Cd$_4$NiO$_5$ (#12)
functional: r²SCAN+U
net magnetization: 0.00 μB/atom